Simulation summary

clean Ir(111), band of the twist of CH2 bonded to C and Ir (mixed with the rock of CH3 bonded to C; one mode per cell) at the reacting site after the step ZnEt* → Zn* + Et* (earlier: ZnEt2 dissociates at its bond to Et), cell covering 1.0 square nanometres | r2SCAN+rVV10 (remark: such values missed their lab check in r2SCAN+rVV10; noisy force constants; the product may have lower forms) | harmonic frequency ω: 902 cm^-1 | harmonic freq. (deuterated, H → D): 652 cm^-1
nickel monoaluminide (space group Pm-3m), manganese–carbon pair, where manganese replaces aluminum and carbon is displaced from the center of a vacant nickel site,, CsCl-type structure, 108-site supercell, pair separation 3.78 Å, ideal site separation 4.75 Å, 1 shared host neighbour(s), C coordinated by 1 Ni and 4 Al | RPBE on rescaled r2SCAN geometries (remark: not checked against measurements; the lone C has another site of nearly the same energy; may include binding to the vacancy beside C) | pair binding energy (positive when binding is favorable): -0.001 eV
Pca2₁ ZrO<sub>2</sub> with 3.12% La on cation sites and 1.56% Cl on anion sites, zero external stress, one special quasi-random Zr<sub>31</sub>LaO<sub>63</sub>Cl cell, domain-wall-free switching with interchange of the spacer and polar layers | HSE06 on r2SCAN+rVV10 geometries (remark: the band's highest image may be no saddle; another path to the same state is lower) | calculated bandgap (at the transition state): 5.70 eV
BAs (F-43m) with Zn on 6.25% of the B sites (2.3×10²¹ cm⁻³), periodic array of neutral dopants, at the undoped r2SCAN lattice, no spin-orbit coupling | TASK on r2SCAN geometries (remark: the same calculation in HSE06 missed its lab check) | calculated ΔE<sub>g</sub> (undoped host, same hole density, jellium background): 0.039 eV | m*<sub>opt</sub> (undoped host + jellium, same hole concentration): 0.343 m_0 | unscreened ħω_p (undoped host, same hole concentration in jellium): 3.03 eV
atomic N adsorbed on Si(111), with one F on each top Si atom, coverage 0.87 per nm² | r2SCAN+rVV10 (remark: not checked against measurements; an idealized termination) | E<sub>slab</sub>+ads − E<sub>slab</sub> − E<sub>ads</sub>,free: -4.33 eV | adsorption energy relative to ½ N<sub>2</sub>: 0.46 eV
oxygen vacancy with incorporated hydrogen near the interface between amorphous Al<sub>2</sub>O<sub>3</sub> and the amorphous SiO<sub>2</sub> beneath it, distance from interface 1 into the amorphous SiO<sub>2</sub>: 1.7 Å | hybrid DFT (HSE06) (remark: one site in one model; not checked against measurements) | E<sub>reaction</sub> (passivation, H<sub>2</sub> reservoir) at E<sub>F</sub> = E<sub>midgap</sub> of amorphous Al<sub>2</sub>O<sub>3</sub>, negative for exothermic: -1.52 eV
a-Si<sub>2</sub>N<sub>2</sub>O with coverages of 1.7 nm⁻² for NH<sub>2</sub>, 3.4 nm⁻² for OH and 3.4 nm⁻² for NH, etch step (*NH)(*O)Si(OH)2 + H2O(g) → (*NH)Si(OH)3 + *OH (H2O breaking the Si-O back bond; once the site has reacted with 1 H2O), Si site with initial Si-O bond lengths of 1.62, 1.63 and 1.66 Å and Si-N of 1.71 Å, cleavage of the 1.66 Å bond, 1.18 nm² surface cell | r2SCAN+rVV10 (remark: not checked against measurements; one patch of a glass that a learned potential made; one site of one small amorphous model; the surface is metastable, as it has a lower form) | adsorption energy E<sub>ads</sub> before reaction (negative = exothermic): -0.75 eV | relative energy of the product at the best site found (separated reactants as zero): -0.21 eV
gallium aluminum nitride (GaAl<sub>7</sub>N<sub>8</sub>) (space group Cm), Li on the Al site (LiAl), atomically ordered alloy, substitution at the 2a Wyckoff site, 4 neighbouring N atoms, average site–N distance 1.90 Å | DFT (r2SCAN) (remark: this charge state isn't settled) | Q<sub>Bader</sub>(Li), q = +4: 0.86 e